[r²SCAN+rVV10 with HSE06 band edges] film of tetragonal Cu2HgSiTe4(110) on cubic BaSnO3(110), fit 3: VBO (film relative to the substrate) = 2.21 eV, CBO (film relative to the substrate) = 0.320 eV
[r²SCAN+rVV10 with HSE06 band edges] I4/mmm Ba4As2O(001) on P-3m1 BaMg2P2(0001): VBO (film relative to the substrate) = 0.338 eV, CBO (film relative to the substrate) = -0.286 eV
[r²SCAN+rVV10 with HSE06 band edges] Fm-3m SrO(100) on I-42d CaGeN2(100): VBO (film relative to the substrate) = -0.774 eV, CBO (film relative to the substrate) = -0.00827 eV
[r²SCAN+rVV10 with HSE06 band edges] film of cubic SrTe(100) on orthorhombic Ba2ZnAs2(010): VBO (film relative to the substrate) = -0.831 eV, CBO (film relative to the substrate) = 0.250 eV
[r²SCAN+rVV10 with HSE06 band edges] film of hexagonal MgMoN2(10-12) on cubic GaAs(100), fit 2: VBO (film relative to the substrate) = 0.330 eV, CBO (film relative to the substrate) = 0.303 eV
[r²SCAN+rVV10 with HSE06 band edges] Imma Zn2SnO4(101) [spinel (111)] on Pmc21 AlGaN2(010) [wurtzite (10-10)]: VBO (film relative to the substrate) = -1.04 eV, CBO (film relative to the substrate) = -2.61 eV
[r²SCAN+rVV10 with HSE06 band edges] film of cubic PbSe(100) on orthorhombic BaCeO3(010): VBO (film relative to the substrate) = 2.07 eV, CBO (film relative to the substrate) = -1.52 eV
[r²SCAN+rVV10 with HSE06 band edges] Pna21 MgGeN2(010) on P63/mmc MoSe2(0001): VBO (film relative to the substrate) = -1.19 eV, CBO (film relative to the substrate) = 1.58 eV
[r²SCAN+rVV10 with HSE06 band edges] film of cubic BAs(110) on trigonal SiO2(10-11), fit 2: VBO (film relative to the substrate) = 3.72 eV, CBO (film relative to the substrate) = -2.39 eV
[r²SCAN+rVV10 with HSE06 band edges] film of monoclinic AlWO4(20-1) on cubic BaSnO3(110): VBO (film relative to the substrate) = 1.13 eV, CBO (film relative to the substrate) = 0.874 eV
[r²SCAN+rVV10 with HSE06 band edges] film of cubic Bi12GeO20(100) on trigonal SiO2(01-11): VBO (film relative to the substrate) = 1.73 eV, CBO (film relative to the substrate) = -2.76 eV
[r²SCAN+rVV10 with HSE06 band edges] P-3m1 La2O3(01-11) on P-3m1 Ge2Sb2Te5(0001): VBO (film relative to the substrate) = -1.58 eV, CBO (film relative to the substrate) = 3.36 eV
[r²SCAN+rVV10 with HSE06 band edges] film of tetragonal BaHBr(001) on trigonal Te(10-10): VBO (film relative to the substrate) = -1.32 eV, CBO (film relative to the substrate) = 2.35 eV
[r²SCAN+rVV10 with HSE06 band edges] P4/nmm NdOCl(001) on I-42d CdSnP2(100) (remark: 4f levels left out): VBO (film relative to the substrate) = -2.35 eV, CBO (film relative to the substrate) = 2.39 eV
[r²SCAN+rVV10 with HSE06 band edges] film of tetragonal GeO2(110) on cubic BP(110): VBO (film relative to the substrate) = -2.05 eV, CBO (film relative to the substrate) = -0.255 eV
[r²SCAN+rVV10 with HSE06 band edges] film of cubic TiPtSn(110) on cubic InAs(110): VBO (film relative to the substrate) = 0.702 eV, CBO (film relative to the substrate) = 1.62 eV